DFT results

Crystal & Symmetry & Case & Functional & Remark & Result \\
\hline
clean C54 TiSi$_{2}$(001) surface & - & surface Ti atom (bonded to 8 Si, and to O of the adsorbate; level with the adsorbate-free surface's top heavy atom; one of 2 alike) beside intact adsorbed hexafluoroacetylacetone (enol), adsorbate coverage of 0.64 per nm² & r²SCAN ΔSCF on r²SCAN+rVV10 geometries & its lab check passed, but had no case like this; the thin slab distorts; the surface is metastable, as it has a lower form & ΔE$_{B}$(Ti 2p3/2) relative to the substrate line 0.64 eV; initial-state contribution to the Ti 2p3/2 core-level shift relative to the substrate peak 0.97 eV; relaxation contribution to the Ti 2p3/2 chemical shift with respect to the substrate peak -0.33 eV \\
structural model 4 of SiO$_{2}$ on (001)-oriented Si & - & O atom (bonded to 2 Si at 1.57 to 1.74 Å with an angle of 154°; 3.5 Å from the defect's centre; 4.7 Å into the amorphous SiO2 from the interface) at an O dangling bond (backed by one Si) (charge -1; 3.1 Å into the amorphous SiO2 from the interface) in a stack & HSE & one small model of the interface & ground-state intrinsic atomic orbital charge q$_{IAO}$ of O -0.94 e \\
gas-phase reaction CH3NHCN → CH3 + NHCN & - & - & a collision-limit estimate on r²SCAN-D4//PBE0-D3(BJ) with Lindemann falloff & not checked against measurements & log₁₀ k$_{ub}$ (s⁻¹), upper bound at T = 300 °C and p(N$_{2}$) = 100 Pa -8.5 \\
B-Ta$_{2}$O$_{5}$ & C2/c & Si$_{\mathrm{i}}$ & HSE & a lower state may be missing; this method missed its lab check on levels & zero-phonon transition energy for hole capture by the q = +3 defect 3.98 eV; lattice relaxation energy for hole capture by the +3 charge state 1.01 eV; mean phonon energy ħω for hole capture at q = +3 81 meV; S (Huang–Rhys, lower bound) for h⁺ capture at q = +3 12.5; classical barrier for nonradiative hole capture in charge state +3 2.19 eV; emission maximum assuming radiative hole capture by a center of charge +3 2.97 eV \\
the reaction SiFI* → SiI* + F* on Si-terminated ZrSi2(021) (axes c < a < b) & - & - & RPBE//rev-vdW-DF2 & - & activation energy (E$_{a}$) relative to the adsorbed reactant state 0.60 eV \\
(Al + Cl)-doped rutile TiO$_{2}$ (8-f.u. cell, 1 Ti replaced with Al, 1 O replaced with Cl) & - & most stable configuration found, fully relaxed cell, monoclinic Cm, parent rutile axes with a ≤ b, monodomain, constant strain, T = 0 K & DFT-LDA & the same calculation in r2SCAN+rVV10 missed its lab check; the cell is polar, so this may be a frozen ferroelectric's response; undoped rutile TiO2 comes out much too soft & large-signal permittivity along c over ±1 MV/cm 93.2; change in c-axis polarization on applying 1 MV/cm along c with the stiffer polarity 7.81 μC/cm²; volumetric energy density stored at a c-axis bias of 1 MV/cm of the stiffer polarity 3.80 J/cm³; induced polarization at 1 MV/cm in the softer direction along the c axis 8.52 μC/cm²; energy storage density at 1 MV/cm in the softer direction along the c axis 4.24 J/cm³ \\
gas-phase dissociative electron attachment e⁻ + SiMeF2 → SiF2⁻ + CH3 & - & - & CCSD(T)//ωB97X-D3(BJ) & not checked against measurements & 0 K thermochemical limit for the reaction 1.50 eV \\
WClBr⁺ + Cl + 2e⁻ channel in electron ionization of gaseous WCl$_{2}$Br & - & - & CCSD(T)//ωB97X-D3(BJ) & not checked against measurements & 0 K thermochemical limit for the reaction 12.27 eV \\
Sc$_{5}$Re$_{2}$C$_{7}$ & Cmmm & r2SCAN-relaxed structure, c < a < b & GGA-PBEsol & - & G/A (ballistic) across (111) 0.287 ×10¹⁵ S/m² \\
ion-pair production in the gas phase (e + TiF$_{4}$(NH$_{3}$) → NH$_{3}$⁺ + TiF$_{4}$⁻ + e) & - & - & ωB97M-V//ωB97X-D3(BJ) & not checked against measurements & 0 K thermochemical limit for the reaction 9.11 eV \\
P21/c-phase Hf$_{0.5}$Zr$_{0.5}$O$_{2}$ with 3.12% of cation sites La, 3.12% of cation sites Al and 1.56% of O sites vacant to compensate charge & - & zero external stress, random alloy modelled by one Hf$_{15}$Zr$_{15}$LaAlO$_{63}$ SQS & r²SCAN+rVV10 & not checked against measurements & polycrystalline bulk modulus in the Hill approximation 186 GPa; VRH shear modulus 91 GPa \\
Al$_{3}$Sc & Pm$\bar{3}$m & substitutional Pd solute on the Al site at a coherent (111) twin boundary, reflection twin & r²SCAN (VASP) & not checked against measurements & segregation energy at the site closest to the fault plane (negative = bound) -0.129 eV; change in the fault energy per 1% of sites (of the Al sites, estimated for a dilute random solution) 1.1 mJ/m² \\
β-Si$_{3}$N$_{4}$ & - & P$_{\mathrm{Si}}$, q = -1, off-site relaxation to a geometry resembling P_i + neighboring vacancy & GGA-PBEsol & its small supercell probably lowers the symmetry & shortest P–N distance among the neighbors of P and of its initial site 1.73 Å; radial force constant for the shortest P–N contact (counting N atoms neighbouring P or its unrelaxed site) 13.4 eV/Å²; interatomic distance from P to each of its 2nd to 3rd nearest N among the neighbours of P and of its original site 1.77 Å; P–N stretching force constant for the 2nd to 3rd nearest N atoms among the neighbors of P and of its initial site 10.0 eV/Å²; 4th shortest P···N contact distance among N atoms adjacent to P or to its initial position 3.22 Å; longitudinal spring constant between phosphorus and its 4th nearest nitrogen atom among the neighbors of its relaxed and initial positions -0.7 eV/Å² \\
gaseous Cu(CO) & - & name: carbonylcopper & binary-encounter-Bethe (BEB) theory on Hartree-Fock orbitals with an ωB97M-V threshold & not checked against measurements; Hartree-Fock's electronic state may differ from DFT's & peak electron-impact total ionization cross section (TICS) 6.02 Å²; E(σ$_{max}$) for electron-impact ionization 89 eV \\
clean (0001) facet of Ru & - & reaction [CHO2]* + HfCp(NMe2)3 → NMe2* + [CHO2]Hf(C5H5)(NMe2)2* (HfCp(NMe2)3 = (cyclopentadienyl)tris(dimethylamido)hafnium) at a full inhibitor layer of HCOOH (bound by HCOOH → CHO2* + ½ H2; 7.6 per nm²), A = 1.57 nm², P = 10 Pa & transition-state theory on optB88-vdW//r²SCAN+rVV10 & not checked against measurements; a surface atom is drawn up, over an unknown barrier; from a constrained structure, not a true saddle; its electronic state is in doubt; the final products' energy is unknown; with estimated vibrations & common logarithm of the net per-site reaction rate in s⁻¹ at 150 °C, competition from other reactions ignored -40.6; common logarithm of the net per-site reaction rate in s⁻¹ at 250 °C, competition from other reactions ignored -34.2; common logarithm of the net per-site reaction rate in s⁻¹ at 350 °C, competition from other reactions ignored -29.8 \\
monolayer PtS$_{2}$ on monolayer HfS$_{2}$ (parallel, AbC AbC stacking) & - & anion positions in capital letters, lowest plane first, strained to remove the lattice mismatch & rev-vdW-DF2 & not checked against measurements & change in electrostatic potential from the bottom vacuum to the top vacuum -124.4 mV; interlayer shear mode (SM) frequency for rigid layers 20.7 1/cm; interlayer breathing frequency ω$_{LB}$ in the rigid-layer model 31.3 1/cm \\
interstitial H in amorphous Ga-Zn oxide (Ga:Zn = 2:1) & - & - & DD-PBE0 & a learned potential made the glass; leaves out levels buried in the valence band & σ$_{sites}$ of the occupied KS H level, charge -1 0.31 eV \\
OH/Si(111) at 1 ML coverage (one OH on every topmost Si) & - & etch step (*Si)3Si(OH) + HBr(g) → (*Si)3SiBr + H2O(g) (HBr replacing OH), 1.15 nm² surface cell & transition-state theory on HSE06-D3(BJ)//r²SCAN+rVV10 with a CCSD(T) cluster correction & r2SCAN+rVV10 missed its lab check on barriers; a higher saddle may lie on the way; the saddle covers only a later part of the step & log₁₀[r(1 Torr, 25 °C)/s⁻¹] for reaction from the gas phase (r per free site) -3.1; log₁₀[r(1 Torr, 250 °C)/s⁻¹] for reaction from the gas phase (r per free site) -1.2; log₁₀[r(1 Torr, 600 °C)/s⁻¹] for reaction from the gas phase (r per free site) -0.2; log10 of the first-order rate constant (s⁻¹) for crossing the barrier from the path's starting structure at 25 °C 1.4; log10 of the first-order rate constant (s⁻¹) for crossing the barrier from the path's starting structure at 250 °C 6.1; log10 of the first-order rate constant (s⁻¹) for crossing the barrier from the path's starting structure at 600 °C 8.6 \\
gas-phase reaction SiH2(NHtBu)2 + NH3 → SiH(NH2)(NHtBu)2 + H2 & - & - & ωB97M-V//PBE0-D3(BJ) & - & enthalpy change of the reaction at 298 K -56.7 kJ/mol; reaction Gibbs free energy at 298 K and 1 bar -46 kJ/mol; reaction Gibbs free energy at 500 K and 1 bar -39 kJ/mol; reaction Gibbs free energy at 700 K and 1 bar -34 kJ/mol \\
AlN(0001), with NH2 on three in four of the top Al atoms and NH3 on the rest, carrying the product of N-H* + RuO4 → N-RuO3(OH)* & - & reaction RuO3(OH)* + H2 → (RuO3(OH)·H2)* (with its H-H bond parted), 1.00 nm² supercell & HSE06-D3(BJ)//r²SCAN+rVV10 & not checked against measurements; a structure isn't fully relaxed; the polar slab has an unscreened field; the reference surface relaxed to a lower form; the surface rearranged as it relaxed & ΔE$_{rxn}$ (separated reactants → adsorbed products, surface annealed) -3.42 eV \\
amorphous-phase Mo$_{80}$C$_{20}$ & - & melt-quench model, fixed atomic positions & PBEsol + Kubo-Greenwood & the same calculation in r2SCAN missed its lab check on glasses; a learned potential made the glass & ρ$_{res}$ 118 micro-ohm cm \\
α-quartz SiO$_{2}$ & - & Ga$_{\mathrm{i}}$, most stable configuration on the diffusion path & HSE & not checked against measurements & lowest of the three principal elastic dipole components, charge +1, Fermi level pinned to the VBM (positive = lattice dilation) 2.0 eV; middle eigenvalue of the elastic dipole tensor, charge state +1, E$_{F}$ at the valence band maximum (positive for lattice expansion) 5.2 eV; P$_{1}$ in the +1 charge state for E$_{F}$ = E$_{v}$ (elastic dipole principal values ordered P$_{1}$ ≥ P$_{2}$ ≥ P$_{3}$, positive for dilatation of the crystal) 10.3 eV \\
amorphous Al2O3 with 7.2 OH per nm² & - & benzaldehyde adsorbed, 1.11 nm² cell & transition-state theory on r²SCAN+rVV10 & not checked against measurements; one patch of a glass that a learned potential made; the slab has a lower form & Arrhenius activation energy of molecular desorption at 250 °C 1.09 eV; log₁₀ of the Arrhenius prefactor for desorption of the intact molecule, in s⁻¹, at 250 °C 17.9; log10(k$_{des}$/s⁻¹) for molecular desorption at 150 °C 4.8; log10(k$_{des}$/s⁻¹) for molecular desorption at 250 °C 7.3; log10(k$_{des}$/s⁻¹) for molecular desorption at 350 °C 9.0; log10(k$_{des}$/s⁻¹) for molecular desorption at 450 °C 10.2 \\
Cu & Fm-3m & free-standing 0.48 nm diameter [110] nanowire, 4 atoms per repeat & PBEsol on rescaled r²SCAN geometries & not checked against measurements & formation energy per atom relative to the parent bulk crystal at 0 K 1.118 eV per atom; energy relative to bulk, normalised to the nominal surface area (T = 0 K) 1.89 J/m² \\